Formula  Space group  Case  Method  Remark  Result
TaW (110) surface  Fd-3m, cubic  4.5 Å thick film  DFT-HSE06  -  density of states within about 0.2 eV of the Fermi level 0.741 states/eV per atom
K2H2AlOF5  Cmcm  Co substituting for Al, 1 in 4  DFT-HSE06  -  substitution energy 5.71 eV
SnGe3Si  Cm  neutral Ge-on-Si antisite (site 2 of 2), 30-atom cell, from the pure elements  PET-OMat-S (machine-learned potential)  -  defect formation energy -0.16 eV
CaRuSn  P4/nmm, tetragonal  -  DFT-PBEsol  without LO-TO splitting  top optical phonon 224 cm-1
W₂O₃I₄  C2/m, monoclinic  ultrathin sheet, layer count 1  rVV10  -  energy of formation -1.30 eV/atom
NbW₂Mo₃ (100) surface  Cmmm, orthorhombic  9.0 Å thick film  HSE12s+SOC  doubtful: it includes the strain energy of another functional's geometry  surface energy 3.34 J/m2
Mg4LaCu  P-62m  Sn substituting for Mg (next to 2 Cu, 2 La and 8 Mg), 1 in 24  DFT-r2SCAN  -  density of states within about 0.4 eV of the Fermi level 0.536 states/eV per atom
NaSmTe₂ (11-20) surface  R-3m, rhombohedral  4.5 Å thick film  DFT-HSE06  doubtful  electron affinity 4.49 eV
BaCaAg₂Te₂F₂  P4mm, tetragonal  -  DD-r2SCANH  -  theoretical band gap 2.55 eV
Cd₂GePbAs₄  Fmm2, orthorhombic  -  DFT (LDA)  -  density of states within about 0.4 eV of the Fermi level 0.257 states/eV per atom
GaAl3P2Sb2  Cm  Se substituting for P (next to 2 Al and 2 Ga), 1 in 12  DFT-PBEsol  doubtful  substitution energy 0.15 eV
MgPb₄S₄Se (100) surface  C2/m, monoclinic  11.8 Å thick film  DFT-HSE06  -  electron affinity 2.91 eV